Simulation summary

β-gallia, nearest-neighbor $\mathrm{Li_{Ga}}$–$\mathrm{V_{O}}$ pair, charge +2, spin 1, on the Ga site with 4 O at a mean 1.84 Å and the O site with 3 Ga at a mean 1.91 Å, about Cs symmetry, nucleus: Ga with 4 O at 1.83 to 1.87 Å, 3.31 Å from the atom with the most spin, mean of 2 alike | PBEsol on HSE06 geometries | ⁶⁹Ga quadrupolar coupling constant C$_Q$ 17.9 MHz | integrated spin magnetization in the atom's Voronoi volume -0.001 electrons
reaction Hf(CH3O)(MeCp)2(CH2)* → Hf(CH3O)(MeCp)2* + CH2* on Si-terminated HfSi(210) (axes b < c < a) | r²SCAN+rVV10//rev-vdW-DF2 (remark: the same calculation in rev-vdW-DF2 missed its lab check) | barrier height from the adsorbed reactant to the transition state 1.24 eV
gaseous Mg(OH)(OEt), name: ethoxo(hydroxo)magnesium | binary-encounter-Bethe (BEB) theory on G0W0 levels//ωB97X-D3(BJ) (remark: not checked against measurements) | E(σ$_{max}$) for electron-impact ionization 76 eV
InAs in F-43m, in uniaxial strain normal to (111), lateral lattice held | RPBE | σ$_{true}$ (tension, ε = 1.2%) 1.00 GPa | σ$_{true}$ (tension, ε = 3%) 2.42 GPa | σ$_{true}$ (tension, ε = 6%) 4.45 GPa | σ$_{true}$ (tension, ε = 9%) 5.99 GPa | σ$_{true}$ (tension, ε = 12%) 6.96 GPa | σ$_{true}$ (tension, ε = 14%) 7.17 GPa
(0001) face of bare titanium, ordered monolayer of the carboxylic acid C9H18O2 (R-COOH → RCOO* + ½ H2, R = octyl), 3.85 molecules/nm², 2 per cell | BEEF-vdW on rev-vdW-DF2 geometries (remark: this kind of calculation missed its lab check; r2SCAN+rVV10's magnetism here may be an artefact; such changes were mostly too negative; a carboxylate has bent over, and binds through its carbon too; without spin, though the layer may be magnetic) | Φ$_{coated}$ − Φ$_{uncoated}$ -1.39 eV
monoclinic HfO2 in P21/c, Ti on Hf's site next to Y on Hf's site, charge 0, spin 1/2, about C1 symmetry, nucleus: Y with 7 O at 2.15 to 2.46 Å, part of the defect, 4.54 Å from the atom with the most spin | DD-PBE0 on HSE06 geometries (remark: a lower, rearranged state exists; the isotropic part lacks core polarization) | ⁸⁹Y isotropic hyperfine coupling constant -6.60 MHz | anisotropic ⁸⁹Y hyperfine parameter b (A∥ = a + 2b) -1.53 MHz
SiH$_3$OCH(CH$_3$)$_2$–TiSi$_2$(131) adsorption system (Strukturbericht C54 substrate, Si/Ti termination, Miller indices in the a < b < c setting) | rev-vdW-DF2 (remark: some starts fell apart, so it may be short-lived) | ΔZPE_ads -0.02 eV | net adsorbate charge (Bader partitioning of the electron density) -0.64 e | Δφ on adsorption at 1.11 nm² per adsorbate -0.44 eV | upper end of the adsorbate's harmonic vibrational spectrum 3021 1/cm
amorphous In-Zn-O with In:Zn = 2:1, O atom (bonded to 2 In and 2 Zn; 2.87 Å from the defect) at interstitial H (charge +1; as a hydroxyl; nearest metals Zn at 2.4 Å, In at 2.8 Å, In at 2.8 Å, In at 2.9 Å and In at 3.2 Å) | r²SCAN (remark: such values missed their lab check; a learned potential made the glass; the sign means little, as η is near 1) | C_Q (e²qQ/h) of ¹⁷O -1.75 MHz | quadrupolar asymmetry 0.99
Si$_3$N$_4$-covered Si(001), N atom (bonded to 3 Si at 1.74 to 1.79 Å; 2.7 Å from the defect's centre; 0.4 Å into the Si from the interface) at an N vacancy with added 2 F (charge 0; spin moment 1 μB; at the interface) in a stack | r²SCAN ΔSCF on HSE06 geometries (remark: atoms' shifts narrowly missed their lab check; one small model of the interface; the mean of any spin-split line) | ΔE$_B$(N 1s) relative to the same atom in the defect-free system 0.01 eV
single Br atom on free-standing monolayer h-BN with a four-atom hole (one N and its three neighbours) whose 6 edge atoms are each terminated by one H, translocation transition state | r²SCAN+rVV10 | out-of-plane distance from the sheet's midplane 0.04 Å | Bader effective charge of Br -0.31 e | local magnetic moment of Br (PAW sphere) 0.40 Bohr magnetons | distance d(Br–H) from the guest Br to the sheet's closest H 2.12 Å | distance d(Br–N) from the guest Br to the sheet's closest N 2.54 Å | max. atomic displacement (sheet) 1.79 Å
monoclinic zirconium oxide in No. 14, point defect $\mathrm{Pt_{Zr}}$, μ$_{tot}$(q = +1) = 1 μB, μ$_{tot}$(q = 0) = 0 μB | r²SCAN (remark: the host also self-traps holes; from an extrapolated curve; such barriers missed their lab check, and real ones can be far lower) | classical barrier to hole trapping by the defect in charge state 0, from configuration-coordinate curves 0.03 eV | Marcus barrier height for hole trapping at the defect with charge 0 0.03 eV
O vacancy near the Al$_2$O$_3$-on-Si(001) interface after Cl addition to the defect, 0.2 Å into amorphous Al$_2$O$_3$ from interface 1, the upper Si(001) face against Al$_2$O$_3$ | TASK (remark: one site in one model; one charge is only metastable; the same calculation in HSE06 missed its lab check) | (+1/0) charge transition level above the Si VBM 1.17 eV
Si(100)-(2×1):H (one H per dimer atom), reaction Si-H* + GaEt3 → Si-Et* + GaHEt2 (ligand's swap with surface hydrogen), simulation cell of area 1.18 nm² | r²SCAN+rVV10 | out-of-plane dipole moment change per cell from the starting surface to the transition state (outward positive) 0.19 e Å | q$_{Hirshfeld}$(reacting Si) at the TS 0.12 e | q$_{Hirshfeld}$(reacting H) at the TS -0.09 e | q$_{Hirshfeld}$(reacting Ga) at the TS 0.33 e | q$_{Hirshfeld}$(reacting C) at the TS -0.14 e | difference in surface-normal dipole per cell, reacted surface without any gaseous product minus the step's starting surface (positive towards the vacuum) 0.13 e Å
GaAlAs$_2$ in the P-4m2 structure with 1.56% substitution of As by C (3.4×10²⁰ cm⁻³), ordered alloy, neutral dopants in a periodic supercell, undoped r2SCAN lattice parameters, without SOC | LAK on r²SCAN geometries (remark: not checked against measurements) | energy shift of the top of the valence band on doping, with the cores of the host atoms lined up 0.028 eV | remaining spectral weight at the top of the valence band 99 % | C-projected weight of the valence-band edge 1.0 % | host-core-aligned shift of the conduction band minimum (CBM) with doping 0.003 eV | CBM spectral weight 98 % | C character at the bottom of the conduction band 1.1 %
wurtzite zinc(II) oxide, nearest-neighbor $\mathrm{Cu_{Zn}}$–$\mathrm{Mg_{Zn}}$ pair, charge +1, spin 1, about C1 symmetry, nucleus: Zn with 4 O at 1.95 to 2.04 Å, 3.29 Å from the atom with the most spin | PBEsol on HSE06 geometries (remark: the isotropic part lacks core polarization) | isotropic hyperfine coupling constant of ⁶⁷Zn -3.23 MHz | axial hyperfine parameter b(⁶⁷Zn) (where A∥ = a + 2b) -0.62 MHz
Rh(Me-amd)(CO)$_2$(ads) → Rh(CH$_3$NC(CH$_3$)NCH$_2$)(CO)$_2$(ads) + H(ads) on the Rh(111) surface precovered with 5.1 C$_2$H$_5$ per nm², 1.57 nm² cell, Me-amd: N,N'-dimethylacetamidinate | optB88-vdW//rev-vdW-DF2 (remark: the same calculation in rev-vdW-DF2 missed its lab check on clean surfaces' barriers) | transition-state destabilization relative to the clean surface, both energies referenced to the gas (positive = less stable) 2.44 eV
HCOOH* dissociation into HCO* and OH* on Ru(10-15) with 8.9 preadsorbed CO per nm², A = 1.35 nm² | rev-vdW-DF2 (remark: this method missed its lab check on clean surfaces' barriers; the barrier may be too high, as the path starts above the reactants' lowest state; the layer rearranges into a higher form than its reference, and a lower one may exist; the search may have missed a lower arrangement of the layer) | transition-state destabilization relative to the clean surface, both energies referenced to the gas (positive = less stable) 1.03 eV
thermal ALD of Cu on Cu(111) from Cu(P(CH3)3)(acac), then O2, then NH3, doses: 10 Pa for 2 s then 100 Pa for 10 s then 100 Pa for 10 s, with 5 s purges, acac: acetylacetonate | a mean-field microkinetic model on RPBE//rev-vdW-DF2 (worse than guessing on published processes) (remark: this model missed its lab check; the model has no sink for the precursor's carbon, so any that stays limits growth; saturation is unsure, as dense layers rebuild the surface; no growth of Cu, with solid Cu3N (which is unstable to its elements at 300 °C, and so stands for an impure film) favoured; that may be false, as this functional puts deposition too far uphill) | net growth per cycle of copper at a deposition temperature of 200 °C 0.00 atoms/nm²
bare Ag(111), ordered monolayer of the carboxylic acid C12H24O2 (R-COOH → RCOO* + ½ H2, R = undecyl) | r²SCAN+rVV10 on rev-vdW-DF2 geometries (remark: this kind of calculation missed its lab check) | packing density with the lowest energy per molecule among 3.97, 4.63 and 5.56 5.56 molecules/nm²
rocksalt magnesia, nearest-neighbor $\mathrm{Ti_{Mg}}$–$\mathrm{V_{Mg}}$ pair, charge +2, spin 1, about C2v symmetry, nucleus: O with 5 Mg at 2.04 to 2.07 Å, 3.03 Å from the atom with the most spin, mean of 2 alike | PBEsol on HSE06 geometries (remark: HSE06, which gave the structure, may spread the hole too far) | isotropic hyperfine parameter a for ¹⁷O -4.27 MHz | A$_{dip}$(¹⁷O) (A∥ = A$_{iso}$ + 2A_dip) -10.5 MHz | ¹⁷O C$_Q$ -1.69 MHz | integrated spin magnetization in the atom's Voronoi volume 0.165 electrons
amorphous Ga-Zn-O with Ga:Zn = 2:1, Zn atom (bonded to 4 O; 3.55 Å from the defect) at interstitial H (charge -1; as H on metal; nearest metals Zn at 1.6 Å, Ga at 1.9 Å, Ga at 2.9 Å, Ga at 2.9 Å and Ga at 3.0 Å) | HSE06 on r²SCAN geometries (remark: such values missed their lab check; a learned potential made the glass; usually not the lowest form at this charge) | electric quadrupole interaction constant C_Q(⁶⁷Zn) -11.4 MHz
Si$_{28}$B$_6$P$_4$O$_{75}$ glass (a borophosphosilicate with Si, B and P in the atomic proportions 14:3:2), reaction P-O + HBr → P-Br + H-O of one molecule with one P-O bond, attack at P in 4-fold O coordination, leaving O attached to 1 B and 1 P with a bond angle of 110°, at one 1.56 Å bond selected for a low-energy TS | r²SCAN+rVV10 (remark: the glass is a bond-switching model; other bonds change too; the highest of 3 saddles; rough, as the saddle's unstable mode wasn't resolved; includes a lasting rearrangement of the glass; a higher saddle may lie on the way) | ΔE$_{ZPE}$ at the TS (vs. free gas + empty glass) 0.13 eV
clean GaSb(110) surface, reaction Si2H6(g) → SiH3* + SiH3* (dissociative adsorption; SiH3 goes to the Sb atom and SiH3 to the Ga atom) at two bonded surface atoms (bare Ga and bare Sb), surface supercell of 1.58 nm² | transition-state theory on RPBE//r²SCAN+rVV10 (remark: r2SCAN+rVV10 missed its lab check on barriers) | log10 of the reaction rate per free site in s⁻¹ from the gas at 1 Torr and 400 °C -10.6 | log10 of the reaction rate per free site in s⁻¹ from the gas at 1 Torr and 550 °C -8.2 | log10 of the reaction rate per free site in s⁻¹ from the gas at 1 Torr and 700 °C -6.6
amorphous Ga-Zn-O with Ga:Zn = 5:1, O atom (neighbours Ga at 1.85 Å (which has 4 O), Ga at 1.85 Å (4 O), Zn at 1.99 Å (5 O)), quenched sample no. 6, free of defects, convolved with a 1 eV broadening function, energies calibrated on the observed peak of ZnO | r²SCAN with half a core hole (remark: not checked against measurements; a learned potential made the glass) | O K-edge XAS peak cross-section (1st of 3 peaks) 0.91 Mb | O K-edge absorption cross section at the 2nd of 3 peaks 1.29 Mb | σ$_{abs}$ at the 3rd of 3 O K-edge peaks 0.54 Mb